Calculated properties

HSE06 gives a C dopant on a Si site next to a F interstitial defect (C<sub>Si</sub>–F<sub>i</sub>) in low quartz (SiO<sub>2</sub>) (spin magnetic moments of 0 and 1 μB in charge states +1 and 0, respectively) (remark: the same atoms are lower as another defect; a lower electronic state was found; it has rearranged away from the named sites; such barriers missed their lab check, and real ones can be far lower) a Marcus barrier height for electron trapping at the defect with charge +1 of 0.01 eV and a Marcus barrier for hole capture in charge state 0 of 0.08 eV.

DD-r2SCAN gives a Ge dopant on a Si site next to a missing C atom (Ge<sub>Si</sub>–v<sub>C</sub>) in 4H-SiC (hk configuration, Si(h) and C(k) sites, total magnetic moment 0 μ_B for q = +2 and 1 μ_B for q = +1) (remark: the carrier changes its orbital on the way; such barriers missed their lab check, and real ones can be far lower) a Marcus barrier height for electron trapping at the defect with charge +2 of 0.64 eV, a classical barrier for hole capture at charge state +1 (configuration-coordinate diagram) of 0.59 eV and a Marcus barrier for hole capture in charge state +1 of 0.60 eV.

DD-r2SCAN predicts that a C dopant on an O site next to a Sn dopant on a Hf site (C<sub>O</sub>–Sn<sub>Hf</sub>) in monoclinic HfO<sub>2</sub> in P2<sub>1</sub>/c, #14 (oxygen site having 4 hafnium neighbours, mean distance 2.20 Å, excess of spin-up over spin-down worth 2 μB at charge 0 and 1 μB at charge -1, charge 0 relaxed to a metastable form) (remark: one charge is never the lowest (negative U); such barriers missed their lab check, and real ones can be far lower) has a Marcus barrier height for electron trapping at the defect with charge 0 of 1.42 eV.

r²SCAN gives a substitutional B impurity next to the vacancy (B<sub>C</sub>–v<sub>C</sub>) in cubic diamond (C) (spin magnetic moments of 2 and 1 μB in charge states -1 and -2, respectively) (remark: the pair isn't bound at some charges; such barriers missed their lab check, and real ones can be far lower) a Marcus barrier height for electron trapping at the defect with charge -1 of 0.29 eV.

r²SCAN predicts that Tc on Zr's site in monoclinic ZrO2 in P21/c (net spin 1 μB at charge -2 and 2 μB at charge -3) (remark: the spin is unsure; a lower electronic state was found; one charge is never the lowest (negative U); one vibration describes it poorly; one charge would lose its carrier to a band; from an extrapolated curve; such barriers missed their lab check, and real ones can be far lower) has a Marcus barrier height for electron trapping at the defect with charge -2 of 0.51 eV.

HISS predicts that Mg on Ga's site next to a vacancy of Ga in β-Ga2O3 in C2/m (on the Ga site with 4 O neighbours at a mean 1.84 Å and the Ga site with 4 O neighbours at a mean 1.84 Å, net spin 2 μB at charge +2 and 1 μB at charge +1) (remark: the same atoms are lower as another defect; such barriers missed their lab check, and real ones can be far lower) has a Marcus barrier height for electron trapping at the defect with charge +2 of 1.17 eV.

HISS gives an Ag dopant on an In site (Ag<sub>In</sub>) in c-In<sub>2</sub>O<sub>3</sub> (indium site having 6 oxygen neighbours, mean distance 2.19 Å, excess of spin-up over spin-down worth 1 μB at charge +1 and 0 μB at charge 0, charge +1 relaxed to a metastable form) (remark: the host also self-traps holes; such barriers missed their lab check, and real ones can be far lower) a Marcus barrier for hole capture in charge state 0 of 0.00 eV.

DD-r2SCAN gives a Pt dopant on an Al site (Pt<sub>Al</sub>) in AlN (spin magnetic moments of 2 and 1 μB in charge states -1 and -2, respectively) (remark: such barriers missed their lab check, and real ones can be far lower) a Marcus barrier height for electron trapping at the defect with charge -1 of 0.79 eV.